Simulation summary

Formula & Symmetry & Theory & Result \\
\hline
CsTlI2 & P4/mmm & r²SCAN shifted to the HSE06 gap + SOC & photon energy hν at the 1 per micron onset of direct absorption 3.38 eV; calculated excess of the optical onset over the energy gap 0.51 eV; photon energy hν at the 10 per micron onset of direct absorption 3.80 eV; direct-transition absorption coefficient α(589 nm) 0.00 per μm; ideal solar conversion efficiency of a 0.5 micron thick PV cell without phonon-assisted absorption 1.6 % \\
NbPt2Se3 & P21/m & r²SCAN+rVV10 & real part of the dielectric function at 633 nm 11; imaginary part of the dielectric function at 633 nm 12 \\
SrCaCoP$_{2}$O$_{8}$ & #2 & r²SCAN+U & largest sphere-integrated spin magnetisation 2.58 μ_B \\
barium vanadium oxide Ba$_{2}$VO$_{4}$ & #139 & r²SCAN+U & average Ba Bader charge 1.54 e; average V Bader charge 2.18 e; average O Bader charge -1.32 e \\